DFT results

formula  space group  system  theory  result  experiment
CaMg2In2N4  #8  -  evGW0@r2SCAN  calculated minimum direct band gap 1.574 eV  -
ordered Rb0.5K0.5BrF  #63  -1.5% biaxial strain in the (100) plane  DFT-r2SCAN  calculated minimum direct band gap 2.643 eV  -
SbF3  Ama2  -  B3PW91  calculated minimum direct band gap 6.465 eV  -
K2MgH4  #139  -  DFT-r2SCAN  calculated minimum direct band gap 4.389 eV  -
ordered Ge0.8Sn0.2Se0.6Te0.4  #160  -  DFT-PBEsol  calculated minimum direct band gap 0.298 eV  -
AgCuAl2S4  #121  on the lattice of AgCuAl2Se4  HISS  calculated minimum direct band gap 2.692 eV  -
B5N2P2As  I-4m2  -3% uniaxial strain along [001]  optB88-vdW  calculated minimum direct band gap 0.304 eV  -
ordered Cd0.6Zn0.4Se0.4Te0.6  #44  -2% biaxial strain in the (010) plane  DFT-PBEsol  calculated minimum direct band gap 0.490 eV  -
ordered In0.8Al0.2N  #160  -  PBEsol0  calculated minimum direct band gap 1.652 eV  -
BaCl4  #2  -  r2SCAN+D3(BJ)-ATM  calculated minimum direct band gap 2.958 eV  -
silver aluminium sulfide  #166  -1.2% uniaxial strain along [1-100]  DFT-HSE06  calculated minimum direct band gap 3.155 eV; ΔE vs. the undeformed cell 0.909 meV per atom; uniaxial stress (tension positive) -1.139 GPa  unstrained AgAlS2 (chalcopyrite, I-42d): band gap 3.13 eV
Lu2Al2GaN5  #166  -3.6% uniaxial strain along [1-100], other dimensions held  DFT-HSE06  calculated minimum direct band gap 2.787 eV  -